First-principles data

[HSE06 on r2SCAN geometries] amorphous oxide with a metal composition of In:Ga:Zn = 2:1:1, O atom (bonded to 3 In and 1 Zn at 2.05 to 2.24 Å), defect-free quenched configuration #2 (remark: such values missed their lab check; a learned potential made the glass): ¹⁷O C_Q = -2.62 MHz
[r2SCAN] amorphous Ga-Zn oxide (Ga:Zn = 1:1), O atom (bonded to 2 Ga and 1 Zn at 1.85 to 2.10 Å), defect-free, quenched sample 2 (remark: such values missed their lab check; a learned potential made the glass): ¹⁷O C_Q = 5.33 MHz, ηQ = 0.50